Computed values

Ag3In3SnSb (Pm), -2.4% (010) biaxial strain by DFT-LDA -> atomic volume 22.2 Å³/atom